amorphous SiO2 with 4.1 OH per nm², reaction O-H* + Ru(EtCp)2 → O-Ru(EtCp)* + EtCpH (Ru(EtCp)2 = bis(ethylcyclopentadienyl)ruthenium) at a full inhibitor layer of butyltrihydroxysilane (bound by Si(nBu)(OH)3 + H* → SiC4H11O2* + H2O; 2.8 per nm²), less one molecule per cell,, 1.45 nm² cell by r2SCAN+rVV10 (remark: an unconfirmed saddle; one patch of a glass that a learned potential made; the slab has a lower form) => reacting H···C separation at the transition state 1.41 Å, reacting Ru···O separation at the transition state 2.29 Å, reacting O···H separation at the transition state 1.22 Å, shortest of the 5 reacting Ru–C distances at the transition state 2.19 Å, d(Ru–C)_TS, longest of 5 reacting pairs 2.96 Å